Calculated properties

optB88-vdW//rev-vdW-DF2 run on Cp adsorbed on Al/Ir-terminated IrAl(110) (remark: the same calculation in rev-vdW-DF2 missed its lab check) finished: E_f (vs. CH4(g), H2(g)) = 4.82 eV
ωB97X-D3(BJ) run on gaseous SiEt(NMe2)⁻, doublet, anion of: (dimethylamido)(ethyl)silicon (remark: more diffuse functions might bind the anion more; the ion is at best metastable) finished: zero-point energy = 3.987 eV
r²SCAN run on SnS monolayer (SnS structure type), at +1% biaxial strain, in a form with the cell's two metals shifted opposite ways, on the polar form's lattice (remark: not checked against measurements) finished: energy relative to the polar phase = 104.14 meV per 4-atom cell
r²SCAN+rVV10 run on Cl-terminated Ge(001)-(2×1), reaction Si (second layer) + Ge (top layer) → Si (top layer) + Ge (second layer) (direct exchange between the top two layers; the two bonded atoms swap places directly, with no adatom or vacancy to help), 2.56 nm² cell finished: zero-point energy correction to the activation energy = -0.03 eV, ZPE correction to the reaction energy = 0.00 eV
r²SCAN-D4//ωB97X-D3(BJ) run on gaseous AlH2(NCO), name: dihydrido(isocyanato)aluminium (remark: not checked against measurements) finished: VIE = 10.23 eV, AIE = 10.22 eV, vertical electron affinity EA_v = 0.44 eV, adiabatic electron affinity E_ea = 0.85 eV, vertical photodetachment energy of the anion = 1.69 eV
HSE06 on r²SCAN geometries run on a-In–Ga–Zn–O with cation ratio In:Ga:Zn = 2:1:2, Zn atom (bonded to 4 O; to 5 O without the defect; 2.74 Å from the defect) at interstitial H (charge -1; as a hydroxyl; nearest metals Zn at 2.4 Å, In at 2.5 Å, Zn at 2.7 Å, Zn at 2.7 Å and In at 2.9 Å) (remark: such values missed their lab check; a learned potential made the glass; metals trap two of the electrons, and in HSE06 such forms are almost never as stable as charge +1; includes a lasting rearrangement of the glass) finished: ⁶⁷Zn quadrupole coupling C_Q (eQV_zz/h) = 24.3 MHz
scalar-relativistic r²SCAN run on zirconium–lead neutral-atom pair in isolation, lowest electronic state found, spin-unrestricted finished: twice the total spin projection (2S_z) at 0.9 Å = 2, twice the total spin projection (2S_z) at 1 Å = 2, twice the total spin projection (2S_z) at 1.1 Å = 2, twice the total spin projection (2S_z) at 1.2 Å = 2, twice the total spin projection (2S_z) at 1.3 Å = 2, twice the total spin projection (2S_z) at 1.4 Å = 2
ωB97M-V/SMD//B3LYP-D4 run on the second transition state in the aqueous cleavage of the Si-O bond of Si(OH)3-OSiH3 (a cluster model of SiO2) by water (helped by H2PO4⁻), 3 further explicit waters, etchant at 1 mol/L, associative path; at this point: H transfer finished: Wiberg bond order (WBO) of the silicon–oxygen bond to the leaving group = 0.55, IAO partial charge of the central Si = 1.86 e, IAO charge on the leaving O = -1.02 e
ωB97M-V//ωB97X-D3(BJ) run on SH⁺ formation by elimination of neutral SiH from gas-phase SiH(SH)⁺ (remark: not checked against measurements) finished: dissociation energy at 0 K = 5.43 eV
r²SCAN run on Sc5Re2C7 (Cmmm), r2SCAN structure, axes c < a < b finished: ballistic-limit conductance per cross-sectional area, current crossing the (001) plane = 0.266 ×10¹⁵ S/m², ballistic-limit conductance per cross-sectional area, current crossing the (100) plane = 0.362 ×10¹⁵ S/m², ballistic-limit conductance per cross-sectional area, current crossing the (010) plane = 0.0873 ×10¹⁵ S/m², ballistic-limit conductance per cross-sectional area, current crossing the (110) plane = 0.319 ×10¹⁵ S/m², ballistic-limit conductance per cross-sectional area, current crossing the (101) plane = 0.297 ×10¹⁵ S/m², ballistic-limit conductance per cross-sectional area, current crossing the (011) plane = 0.262 ×10¹⁵ S/m²
HISS run on diamond-cubic Ge (Fd-3m), Cu on Ge's site, net spin 1 μB at charge -2 and 0 μB at charge -3 (remark: such barriers missed their lab check, and real ones can be far lower) finished: electron capture barrier E_b (classical, CCD, initial charge state q = -2) = 0.12 eV, activation barrier for capture of an electron at charge -2, Marcus model = 0.11 eV, hole capture barrier from Marcus theory (initial charge state -3) = 0.92 eV
ωB97M-V//ωB97X-D3(BJ) run on gaseous TaO2Br, name: bromodioxotantalum finished: Ta(5d) character of the attached electron's orbital at the anion's equilibrium geometry = 51 %, Ta(6s) character of the attached electron's orbital at the anion's equilibrium geometry = 37 %, O(2p) character of the attached electron's orbital at the anion's equilibrium geometry = 4 %, fraction of the relaxed anion's excess-electron orbital outside the occupied free-atom shells = 6 %, RMS radius of the excess-electron orbital in the relaxed anion = 1.6 Å